| Compound | Symmetry | Theory | Result |
|---|---|---|---|
| CsCuCo2Cl8 | R-3 | r2SCAN+U+rVV10 | Nv at room temperature 2.4e+20 cm^-3; energy separation to the next valence band of the same spin 0.00 eV; absolute VBM↑–VBM↓ separation 0.13 eV |
| Ce2PuN4 | Pbam, orthorhombic | DFT (r2SCAN) | Nv at room temperature 3e+20 cm^-3; energy separation to the next valence band of the same spin 0.00 eV; absolute VBM↑–VBM↓ separation 1.01 eV |
| CeCoCl6 | P-1, triclinic | r2SCAN+U+rVV10 | Nv at room temperature 6.5e+20 cm^-3; energy separation to the next valence band of the same spin 0.10 eV |
| BaMnBr6 | C2/c | r2SCAN+U+rVV10 | Nv at room temperature 1.4e+20 cm^-3; energy separation to the next valence band of the same spin 0.00 eV; absolute VBM↑–VBM↓ separation 0.15 eV |
| GdI2Cl | C2/m, monoclinic | r2SCAN+rVV10 | Nv at room temperature 4.3e+19 cm^-3; energy separation to the next valence band of the same spin 0.35 eV |
| MgMn4Si8O22 | P1 | r2SCAN+U | Nv at room temperature 2.7e+20 cm^-3; energy separation to the next valence band of the same spin 1.03 eV; absolute VBM↑–VBM↓ separation 0.59 eV |
| Ba2Cu2F7 | P-1 | DFT (r2SCAN) | Nv at room temperature 8.7e+20 cm^-3; energy separation to the next valence band of the same spin 1.01 eV; absolute VBM↑–VBM↓ separation 1.20 eV |
| Sr4FeRh2O9 | P321, trigonal | r2SCAN+U | Nv at room temperature 7.7e+20 cm^-3; energy separation to the next valence band of the same spin 0.00 eV; absolute VBM↑–VBM↓ separation 0.05 eV |
| Tl2UI4Br2 | C2/m, monoclinic | r2SCAN+U | Nv at room temperature 1.3e+20 cm^-3; energy separation to the next valence band of the same spin 0.02 eV; absolute VBM↑–VBM↓ separation 0.25 eV |
| TaP2O7 | P21, monoclinic | DFT (r2SCAN) | Nv at room temperature 2.4e+20 cm^-3; energy separation to the next valence band of the same spin 0.01 eV |
| copper(II) phosphate (Cu3(PO4)2) | P-3m1, trigonal | DFT (r2SCAN) | Nv at room temperature 6.9e+19 cm^-3; energy separation to the next valence band of the same spin 0.31 eV; absolute VBM↑–VBM↓ separation 0.27 eV |
| Fe4O3F5 | Cmcm, orthorhombic | r2SCAN+U | Nv at room temperature 7.4e+20 cm^-3; energy separation to the next valence band of the same spin 0.00 eV; absolute VBM↑–VBM↓ separation 1.04 eV |
| Sr2GaWO6 | P21/c | r2SCAN+U | Nv at room temperature 2.9e+20 cm^-3; energy separation to the next valence band of the same spin 0.00 eV; absolute VBM↑–VBM↓ separation 2.22 eV |
| Na2SrNpCl8 | P2/m, monoclinic | r2SCAN+rVV10 | Nv at room temperature 9.2e+20 cm^-3; energy separation to the next valence band of the same spin 0.00 eV; absolute VBM↑–VBM↓ separation 0.02 eV |
| manganese(III) carbonate (Mn2(CO3)3) | P1, triclinic | r2SCAN+U | Nv at room temperature 2.4e+20 cm^-3; energy separation to the next valence band of the same spin 0.72 eV; absolute VBM↑–VBM↓ separation 0.89 eV |
| Ag2PbFeF8 | P2/m, monoclinic | r2SCAN+U | Nv at room temperature 2.9e+20 cm^-3; energy separation to the next valence band of the same spin 0.12 eV; absolute VBM↑–VBM↓ separation 0.30 eV |